Computed values

We ran GGA-PBEsol on AgCoS2 (P6_3/mmc) and found that its onset of the high-absorption region (α ≥ 10/μm) is 0.961 eV, its reflectance R at λ = 589 nm is 44.37 %, its refractive index at 589 nm is 3.958, its extinction coefficient k at 589 nm is 1.969, its refractive index at 193 nm is 1.697 and its extinction coefficient k at 193 nm is 1.367. We ran PBEsol+U on Lu9ZnGa2 (Cmmm) and found that its cell volume per atom is 24.1 Å³/atom. We ran GGA-PBEsol on Na4TeO5 (I4) and found that its heat of formation is -1.53 eV/atom. We ran rev-vdW-DF2 on SnGeSe2 (Pmn21) and found that its cell volume per atom is 25.3 Å³/atom. When AlNbO7Sc2 (C2/m) (100% unlike-species pairs, C2/m ordering) is calculated with GGA-PBEsol, the optical transition energy (median) is 7.854 eV and the energy relative to the ordered Cm structure is 8.131 meV atom⁻¹. We ran GGA-PBEsol on Ag2C2N2SeS (Pm) and found that its mean radius of the first coordination shell around the silver site is 2.152 Å. We ran MACE-MPA-0 (machine-learned potential) on C4Mo2SiZr (P3m1) and found that its heat of formation is 0.15 eV/atom. We ran PET-OMat-S (machine-learned potential) on MoN2Nb (P-3m1) (remark: without LO-TO splitting) and found that its highest optical phonon frequency at Γ is 501 cm⁻¹. We ran r²SCAN on Al2N2TaTi3 (P-3m1) (-1.5% [11-20] uniaxial strain) and found that its a is 2.967 Å, its lattice parameter c is 27.82 Å, its mass density is 6.423 g cm⁻³, its mean distance to the closest neighbouring atom is 2.279 Å, its min. Al–1NN distance is 2.813 Å and its longest Al–neighbour distance in the first coordination sphere is 2.967 Å. We ran SevenNet-l3i5 (machine-learned potential) on AlCoO6Sc2 (R3) and found that its G_VRH is 39.75 GPa, its aggregate Young's modulus Y (VRH) is 110.3 GPa, its elastic stiffness constant C11 is 250.4 GPa, its elastic stiffness constant C12 is 172.6 GPa, its elastic stiffness constant C13 is 105.2 GPa and its elastic stiffness constant C33 is 222.5 GPa. When Ca3OZn (Pm-3m) ((110)-plane biaxial strain: -1%) is calculated with r²SCAN, the density of states within about 0.2 eV of the Fermi energy is 0.563 states/eV per atom, the strain energy per atom is 1.535 meV atom⁻¹ and the average in-plane stress (tensile positive) is -1.139 GPa. We ran GGA-PBEsol on Cs2UO4 (I4/mmm) and found that its cell volume per atom is 20.2 Å³/atom.